{"compound": "ZrS2", "system": "sheet, +1% biaxial strain in its plane", "method": "HSE06@PBE", "CBM depth below vacuum [eV]": 4.74}